Calculations on the ligand transfer F* + Ga(NMe2)3 → NMe2* + GaF(NMe2)2, which hands NMe2 to a top La atom (originally bonded to 9 F) on (0001)-oriented LaF3 surface (1.33 nm² supercell) with r2SCAN+rVV10 yield a new nitrogen–lanthanum bond length in the product of 2.66 Å.